DFT results

Within transition-state theory on RPBE//r2SCAN+rVV10, the reaction Ta-N-H* + AlMe3 → Ta-N-AlMe2* + CH4 (next cycle's ligand exchange; following N-H* + TaCl5 → N-TaCl4* + HCl and then N-TaCl4* + NH3 → N-TaCl3(NH2)* + HCl and then N-TaCl3(NH2)* + NH3 → N-TaCl2(NH2)2* + HCl and then N-TaCl2(NH2)2* + NH3 → N-TaCl(NH2)3* + HCl and then N-TaCl(NH2)3* + NH3 → N-Ta(NH2)4* + HCl; the grafted Ta is bonded to one NH of the surface) on β-Si₃N₄(0001) slab with 6.0 NH₂ and 6.0 NH surface sites per nm² (1.50 nm² supercell) (remark: r2SCAN+rVV10 missed its lab check on barriers; this method's largest rise lies between other states) is found to have a log₁₀ of the barrier-crossing rate constant (s⁻¹) from an intermediate at 100 °C of 1.6, a log₁₀ of the barrier-crossing rate constant (s⁻¹) from an intermediate at 200 °C of 4.0, a log₁₀ of the barrier-crossing rate constant (s⁻¹) from an intermediate at 300 °C of 5.6 and a log₁₀ of the barrier-crossing rate constant (s⁻¹) from an intermediate at 400 °C of 6.8.
The reaction GeH3CH3(g) → GeH2CH3* + H* (dissociative adsorption) at neighbouring atoms of two dimers in one row (bare Si and bare Si) on unpassivated, adsorbate-free Si(001) surface, 2×1 (2.36 nm² surface cell) was studied in transition-state theory on r2SCAN+rVV10 (remark: this method missed its lab check on barriers), where its log10 of the rate constant in s⁻¹ from the adsorbed state at 400 °C equals 9.5 and its log10 of the rate constant in s⁻¹ from the adsorbed state at 600 °C equals 10.1.
Within transition-state theory on r2SCAN+rVV10, the reaction O-H* + BH3 → O-BH2* + H2 (first ligand exchange) on α-cristobalite SiO2(101) with 4.9 single silanols per nm² (1.63 nm² cell) (remark: this method missed its lab check on barriers) is found to have a log10 of the rate constant (s⁻¹) for reaction from the adsorbed state at 300 °C of 4.9 and a log10 of the rate constant (s⁻¹) for reaction from the adsorbed state at 400 °C of 5.9.
The etch step (*Ge)2(*GeH)Si(OH) + HF(g) + HF(g) → (*Ge)2SiF(OH) + *GeH2 + HF(g) (HF breaking the Si-Ge dimer bond, with a second HF as the proton's relay) on Si0.5Ge0.5(100), with OH on each dimer's Si and H on its Ge, on alternate sides of the row (at the Si that starts bonded to O at 1.66, Ge at 2.39, Ge at 2.39 and Ge at 2.46 Å, whose 2.46 Å bond breaks, 1.22 nm² cell) was studied in transition-state theory on HSE06-D3(BJ)//r2SCAN+rVV10 (remark: r2SCAN+rVV10 missed its lab check on barriers; a higher saddle may lie on the way; one random arrangement of the alloy), where its log10 of the rate constant in s⁻¹ for reaction from the adsorbed state at 25 °C equals -14.0, its log10 of the rate constant in s⁻¹ for reaction from the adsorbed state at 250 °C equals -2.6 and its log10 of the rate constant in s⁻¹ for reaction from the adsorbed state at 600 °C equals 3.6.
The etch step (*Ge)2GeF2 + HF(g) + HF(g) → (*Ge)GeF3 + *GeH + HF(g) (HF breaking the Ge-Ge back bond, with a second HF as the proton's relay; once the site has reacted with 1 HF) on slab of Ge(111) whose top-layer atoms are each capped with one H (1.25 nm² surface cell) was studied in transition-state theory on HSE06-D3(BJ)//r2SCAN+rVV10 (remark: r2SCAN+rVV10 missed its lab check on barriers; a lower path may exist), where its log10 of the rate constant in s⁻¹ for reaction from the adsorbed state at 25 °C equals -30.7, its log10 of the rate constant in s⁻¹ for reaction from the adsorbed state at 250 °C equals -12.6 and its log10 of the rate constant in s⁻¹ for reaction from the adsorbed state at 600 °C equals -3.0.